Simulation summary

copper mercury aluminum telluride (CuHg2AlTe4) [I-42m, no. 121] was studied in HSE06, where its electron band mass equals 0.08 mₑ.

Within PBEsol, molybdenum tantalum vanadium carbide (MoTa2VC3) [R3m, no. 160] is found to have an incompressibility of 291 GPa.

Within PBEsol, the Sc-Hf-Au-Zn compound ScHfAuZn [P4mm, no. 99] is found to have a product of resistivity and electron mean free path along the c direction of 16.05 10⁻¹⁶ Ω m², a VRH Poisson's ratio of 0.345, a longitudinal sound speed in the polycrystalline material of 3.902 km s⁻¹, a polycrystalline shear wave velocity of 1.900 km s⁻¹ and a Debye temperature ΘD from the average sound velocity of 241.5 K.

Within HSE06, MgZn4Se2Te3 [R3m] (+1% uniaxial strain along [1-100]) is found to have a calculated minimum direct energy gap of 1.529 eV, an E_strain of 0.524 meV atom⁻¹ and a uniaxial stress (tension positive) of 0.613 GPa.

the W-Pt compound WPt5 [P-62m, no. 189] (1.5 GPa) was studied in CHGNet 0.3.0 (machine-learned potential), where its lowest optical-branch frequency at the BZ center (negative for an imaginary mode) equals 61.46 1/cm.

barium calcium oxide (Ba3Ca4O7) [Immm, no. 71] was studied in r²SCAN, where its calculated band gap equals 2.7 eV.

Within PBEsol, Ag2Zn [I4/mmm] (+2.4% biaxial strain in the (100) plane, other dimensions held) is found to have an average DOS within approximately ±0.2 eV of the Fermi level of 0.287 states/eV per atom and a Fermi velocity averaged over the Fermi surface of 11.42 10⁵ m/s.

Within LDA, ZnO2 [Pa-3] (-0.5% biaxial strain in the (110) plane) is found to have a calculated minimum direct energy gap of 2.310 eV.

Within r²SCAN, the Zr-Zn-In compound Zr2ZnIn [Pmmm, no. 47] is found to have an average DOS within approximately ±0.2 eV of the Fermi level of 0.696 states/eV per atom, a Fermi velocity averaged over the Fermi surface of 3.703 10⁵ m/s, a direction-averaged Drude plasma frequency of 3.993 eV and a directionally averaged resistivity–mean free path product of 13.84 10⁻¹⁶ Ω m².

PbZn4S3Se2 [C2/m] was studied in PBEsol, where its formation energy from the elements equals -0.5 eV atom⁻¹.

Within RPA@r2SCAN, In2SiS [R-3m, no. 166] is found to have a formation energy from the elements of -0.1 eV atom⁻¹.

sodium yttrium silver selenide (NaY2AgSe4) [P2/m, no. 10] was studied in r2SCAN0, where its calculated minimum direct energy gap equals 3.875 eV.